Simulation summary

At the DFT (r2SCAN) level, a (311)-oriented surface of Nb3 Si16 Ta4 W1 (P222) shows a surface energy per unit area of 1.88 J m-2.
At the DFT (r2SCAN) level, a (131)-oriented surface of Au2 Ba2 Pt1 (Cmcm) shows a surface energy per unit area of 0.52 J m-2.
According to DFT (r2SCAN), a (010)-oriented surface of Mg7 O40 Rh1 Sn15 Tl1 (P1) (remark: may be polar) has a surface energy per unit area of 0.98 J m-2.
At the r2SCAN+rVV10 level, the (100) surface of La6CuW2O13Cl5 (P-1) shows a surface energy per unit area of 0.68 J m-2.
At the DFT (r2SCAN) level, the (101) surface of La2SiSb (Cmcm) shows a surface energy per unit area of 0.61 J m-2.
At the DFT (r2SCAN) level, a (012)-oriented surface of Al6 Mg1 P8 Si1 (Pm) shows a surface energy per unit area of 0.91 J m-2.
According to DFT (r2SCAN), a (11-22)-oriented surface of Li1 O3 Zr2 (P63/mcm) has a surface energy per unit area of 1.65 J m-2.
According to DFT (r2SCAN), a (001)-oriented surface of Bi1 Pd1 (Cmc21) has a surface energy per unit area of 0.48 J m-2.
At the DFT (PBEsol) level, a (110)-oriented surface of Ba1 Pt1 Si1 (P213) shows a surface energy per unit area of 0.96 J m-2.
According to DFT (r2SCAN), a (0001)-oriented surface of Ag1 B8 Hf2 In5 O24 (R-3) has a surface energy per unit area of 0.47 J m-2.
According to DFT (r2SCAN), a (11-20)-oriented surface of In1 Pd1 Th1 (P-62m) has a surface energy per unit area of 1.38 J m-2.
According to r2SCAN+U+rVV10, a (101)-oriented surface of Cu1 H4 Mg1 O4 (P-1) has a surface energy per unit area of 0.45 J m-2.